Calculated properties

Mg4AuV3O12 in I-42d / hybrid DFT (HSE06) / computed energy band gap 2.89 eV
Na4AgAu in P4/mcc / r2SCAN+rVV10 / bulk modulus 24 GPa
Y4NiRh3BiTe3 (21-31) surface in R3m, treated as non-magnetic / r2SCAN+rVV10 / γ_surf 1.34 J/m²
BaGa3AlThN6 in P1 / DFT-PBEsol / εs 19.4
ScMg8N2 in P-3m1 / DFT (r2SCAN) / modulus of rigidity (G) 39 GPa / modulus of elasticity in tension 95 GPa
ordered Hf0.5Zr0.5Se in P-6m2 / r2SCAN+rVV10 / modulus of rigidity (G) 83 GPa / modulus of elasticity in tension 206 GPa
Na3CaCrRe3B8P16 (0001) surface in R3m, treated as non-magnetic / DFT (r2SCAN) (remark: may be polar) / γ_surf 1.45 J/m²
Zn2NCl in Pna21 / DFT (r2SCAN) / εs 18.2